Calculated properties

[rev-vdW-DF2] lone yttrium adatom on the graphene surface (remark: the same calculation in r2SCAN+rVV10 missed its lab check on metal adatoms): Eb of the adatom relative to the free atom (negative = bound) = -1.693 eV